{"compound": "2H-GaP", "method": "GGA-PBE", "shear modulus (Hill average) [GPa]": 50.55, "Young's modulus (Hill average) [GPa]": 124.0, "elastic constant C11 [GPa]": 149.3, "elastic constant C12 [GPa]": 45.86, "elastic constant C13 [GPa]": 29.40, "experimental value": "GaP (zincblende, F-43m): shear modulus = 58 GPa (isotropic polycrystal average), Young's modulus = 142.9 GPa (isotropic polycrystal average)"}
{"compound": "ordered ZnSe₀.₂₅S₀.₂₅Te₀.₅", "space_group": "#10", "method": "GGA-PBEsol", "density [g/cm³]": 6.586, "mean distance to the nearest neighbour [Å]": 2.643, "lattice constant a [Å]": 6.547, "lattice constant b [Å]": 3.776, "lattice constant c [Å]": 6.759, "β of the conventional cell [°]": 108.7}